compound	case	functional	remark	initial-state chemical shift of the In 1s binding energy from its mean in the defect-free film [eV]	initial-state In 1s core-level shift (CLS) from the same atom's binding energy in the pristine structure [eV]
amorphous InGaZnO4	In atom (bonded to 5 O; 2.89 Å from the defect) at interstitial H (charge +1; as a hydroxyl; nearest metals Zn at 2.5 Å, Ga at 2.5 Å, In at 2.6 Å, Zn at 2.6 Å and In at 2.9 Å)	r2SCAN meta-GGA	not checked against measurements; a learned potential made the glass; includes a lasting rearrangement of the glass; without the cell's charged background, about 0.2 eV higher per unit of positive charge; with the core hole its sign may differ	-0.08	0.19